Within rSCAN, VZrSiGe in Pmm2 is found to have a density of states within about 0.2 eV of the Fermi level of 0.776 states/eV per atom.